Computed values

Ti3Cu3O8 (C2/m); r²SCAN+U; volumetric mass density 3.45 g/cm³
pyrochlore Bi2Sn2O7 (Fd-3m); DFT-r2SCAN; volumetric mass density 8.50 g/cm³; cohesion energy 4.43 eV/atom
GaBiTe (R-3m); r²SCAN+rVV10; volumetric mass density 6.83 g/cm³; E_hull (compound itself excluded from the hull) 47 meV per atom; cohesion energy 2.92 eV/atom; DOS at the Fermi level 0.05 per eV per atom
CdDyCsTe3 (Cmcm); r²SCAN+rVV10; volumetric mass density 5.95 g/cm³; E_hull (compound itself excluded from the hull) -21 meV per atom [observed: density 5.956 g/cm³ (orthorhombic, X-ray density)]
Li3P (Fm-3m); DFT-r2SCAN; volumetric mass density 1.64 g/cm³; E_hull (compound itself excluded from the hull) 39 meV per atom [observed: Li3P (Na3As type, P63/mmc): density 1.43 g/cm³ (298 K)]
AgLuS2 (I4_1md); r²SCAN+rVV10; volumetric mass density 6.97 g/cm³; E_hull (compound itself excluded from the hull) 17 meV per atom; cohesion energy 4.98 eV/atom
Zn2BeSe3 (Imm2); r²SCAN+rVV10; volumetric mass density 5.08 g/cm³; E_hull (compound itself excluded from the hull) 13 meV per atom; cohesion energy 3.41 eV/atom
NaCa3Nb4N8 (R-3m); DFT-r2SCAN; volumetric mass density 5.43 g/cm³; E_hull (compound itself excluded from the hull) 10 meV per atom; cohesion energy 5.75 eV/atom; DOS at the Fermi level 0.33 per eV per atom